First-principles data

| crystal | system | theory | remark | result |
|---|---|---|---|---|
| Si(100)-(2×1), with one H on each dimer atom | C atom (in C2H5O; bonded to 2 H, O and C) of reacted MeCHO (turned into C2H5O (with H from the slab, on Si)), coverage 0.85 per nm² | r2SCAN+rVV10 | other products may be lower | d(C–H) 1.10 Å; d(C–O) 1.43 Å; bonded C–C distance 1.51 Å; height along the surface normal, measured from the adsorbate-free slab's topmost heavy atom 1.9 Å |
| bare Ru(0001) | C atom (bonded to H and 2 C, and to Ru of the surface; one of 3 alike) of intact adsorbed aniline, coverage 0.99 per nm² | r2SCAN+rVV10 | - | d(C–H) 1.09 Å; d_min(C–C) 1.43 Å; longest C–C bond 1.45 Å; length of the C-Ru bond to the substrate 2.15 Å; height along the surface normal, measured from the adsorbate-free slab's topmost heavy atom 2.2 Å |
| α-cristobalite SiO2(101) with 4.9 single silanols per nm² | C atom (in a molecule with no bond to the surface; bonded to H and 2 C; one of 5 alike) of intact adsorbed SiPh(OMe)3, coverage 0.61 per nm² | r2SCAN+rVV10 | - | d(C–H) 1.08 Å; bonded C–C distance 1.39 Å; height along the surface normal, measured from the adsorbate-free slab's topmost heavy atom 6.6 Å |
| bare TiN(100) | C atom (in C8H10O2Ru; bonded to 3 H and C; 5.6 Å above the adsorbate-free surface's top heavy atom) of the adsorbed product of the step Ru(dmbd)(CO)3 → Ru(dmbd)(CO)2* + CO* (dmbd = 2,3-dimethylbutadiene), coverage 0.86 per nm² | r2SCAN+rVV10 | the product may have lower forms | d(C–H) 1.09 Å; bonded C–C distance 1.50 Å |
| Si0.5Ge0.5(100)-(2×1), with one H on each dimer atom | C atom (in C2H6Ga; bonded to 3 H and Ga; one of 2 alike) of reacted GaMe3 (split into C2H6Ga (on Ge) and CH3 (on Si)), coverage 0.82 per nm² | r2SCAN+rVV10 | one random arrangement of the alloy; other products may be lower | d(C–H) 1.09 Å; d(C–Ga) 1.96 Å; height along the surface normal, measured from the adsorbate-free slab's topmost heavy atom 3.5 Å |
| monoclinic HfO2 (-111) surface after fluorination (18.3 × 10¹⁴ F atoms/cm²) | C atom (bonded to 3 H and Si; one of 3 alike) of intact adsorbed SiMe3Cl, adsorbate coverage of 0.76 per nm² | r2SCAN+rVV10 | the surface is metastable, as it has a lower form; a bond of the surface opens | d(C–H) 1.09 Å; d(C–Si) 1.85 Å; height along the surface normal, measured from the adsorbate-free slab's topmost heavy atom 2.4 Å |
| pristine C54 TiSi2(001) | C atom (bonded to 3 H and C) of intact adsorbed EtCOOH, adsorbate coverage of 0.64 per nm² | r2SCAN+rVV10 | the thin slab distorts; the surface is metastable, as it has a lower form; a bond of the surface opens | d(C–H) 1.09 Å; bonded C–C distance 1.52 Å; height along the surface normal, measured from the adsorbate-free slab's topmost heavy atom 3.3 Å |
| (-111)-oriented monoclinic ZrO2 after surface hydroxylation (4.5 × 10¹⁴ OH/cm² in bridging sites) | C atom (in C2H5S; bonded to 2 H, C and S) of the adsorbed product of the step OH* + EtSH → SEt* + H2O, adsorbate coverage of 0.75 per nm² | r2SCAN+rVV10 | the product may have lower forms | d(C–H) 1.09 Å; bonded C–C distance 1.52 Å; d(C–S) 1.83 Å; height along the surface normal, measured from the adsorbate-free slab's topmost heavy atom 1.7 Å |
| alpha-aluminum(III) oxide | C substituting for Al next to a H interstitial, defect charge 0, C3 point symmetry | HSE06 at r2SCAN's lattice | - | length of the defect's C-H bond 1.043 Å |
| bare Ge(100), with buckled dimers (p(2×2)) | C atom (bonded to H, O and 2 C) of intact adsorbed iPrOH, coverage 0.78 per nm² | r2SCAN+rVV10 | - | d(C–H) 1.10 Å; d(C–O) 1.48 Å; bonded C–C distance 1.51 Å; height along the surface normal, measured from the adsorbate-free slab's topmost heavy atom 1.4 Å |
| clean (111) surface of iridium | C atom (bonded to H and 2 C, and to Ir of the surface; one of 2 alike) of intact adsorbed pyrrole, adsorbate coverage of 0.98 per nm² | r2SCAN+rVV10 | - | d(C–H) 1.08 Å; d_min(C–C) 1.43 Å; longest C–C bond 1.48 Å; length of the C-Ir bond to the substrate 2.17 Å; height along the surface normal, measured from the adsorbate-free slab's topmost heavy atom 2.2 Å |
| clean (111) surface of aluminum | C atom (bonded to H, N and C; one of 2 alike) of intact adsorbed pyridine, adsorbate coverage of 0.91 per nm² | r2SCAN+rVV10 | - | d(C–H) 1.09 Å; d(C–N) 1.35 Å; bonded C–C distance 1.38 Å; height along the surface normal, measured from the adsorbate-free slab's topmost heavy atom 3.2 Å |
| 0.5 ML O(3-fold hollow)/Mo(110)-(2×1) | C atom (bonded to 3 H and N; one of 2 alike) of intact adsorbed 1,3-dimethylimidazol-2-ylidene, adsorbate coverage of 0.89 per nm² | r2SCAN+rVV10 | - | d(C–H) 1.09 Å; d(C–N) 1.45 Å; height along the surface normal, measured from the adsorbate-free slab's topmost heavy atom 1.9 Å |
| bare W(110) | C atom (bonded to H and 2 C, and to 2 W of the surface; one of 2 alike) of intact adsorbed thiophene, coverage 0.88 per nm² | r2SCAN+rVV10 | at best metastable, as a reacted form is lower | d(C–H) 1.08 Å; d_min(C–C) 1.47 Å; longest C–C bond 1.48 Å; minimum adsorbate–substrate bond length d(C–W) 2.40 Å; longest adsorbate–surface C–W bond 2.50 Å; height along the surface normal, measured from the adsorbate-free slab's topmost heavy atom 2.1 Å |
| adsorbate-free CoSi2(111) cut to expose an intact Si-Co-Si sandwich layer | C atom (bonded to 3 H and N; one of 4 alike) of intact adsorbed SiMe2(NMe2)2, adsorbate coverage of 0.91 per nm² | r2SCAN+rVV10 | - | d(C–H) 1.09 Å; d(C–N) 1.49 Å; height along the surface normal, measured from the adsorbate-free slab's topmost heavy atom 2.6 Å |
| clean (110)-oriented NiAl surface | C atom (bonded to 2 H, O and C; one of 4 alike) of intact adsorbed Si(OEt)4, adsorbate coverage of 1.08 per nm² | r2SCAN+rVV10 | partly dissociated, with a bond stretched by over 18% | d(C–H) 1.10 Å; d(C–O) 1.43 Å; bonded C–C distance 1.51 Å; height along the surface normal, measured from the adsorbate-free slab's topmost heavy atom 3.6 Å |